According to PBEsol, a film, in (010) orientation, of NiCu2 (around 11 angstroms thick, outermost copper swapped out for silver) (remark: doubtful) has a magnetic moment per atom of 0.04 μ_B/atom.
At the PBEsol level, LuCrO3 (No. 62) (remark: not the ground state) shows a magnetic moment per atom of 0.60 μ_B/atom.